- phenanthrene (C14H10): r²SCAN + SOC valence-band spin-splitting energy 0.00 meV, SOC-induced conduction-band spin splitting 0.00 meV
- BiY3S6 (P2_1/m, no. 11): r²SCAN + SOC valence-band spin-splitting energy 0.00 meV, valence-band spin-splitting strength αv 0.00 eV Å, SOC-induced conduction-band spin splitting 0.00 meV, spin-splitting parameter α of the conduction band 0.00 eV Å
- Nb2SrO4 (Pbcm, no. 57): r²SCAN + SOC valence-band spin-splitting energy 0.00 meV, valence-band spin-splitting strength αv 0.00 eV Å, SOC-induced conduction-band spin splitting 0.00 meV, spin-splitting parameter α of the conduction band 0.00 eV Å
- AlScZnS4 (Imma, no. 74): r²SCAN + SOC valence-band spin-splitting energy 0.00 meV, valence-band spin-splitting strength αv 0.00 eV Å, SOC-induced conduction-band spin splitting 0.00 meV, spin-splitting parameter α of the conduction band 0.00 eV Å